Computed values

PBE run on Zn4HgSnS6 [P-3m1] finished: DOS within ~0.4 eV of EF = 0.139 states/eV per atom
rev-vdW-DF2 run on Sr2Hf2Pb2Bi [Cc], sheared by +1.5% between the [001] and [010] axes finished: DOS within ~0.4 eV of EF = 0.722 states/eV per atom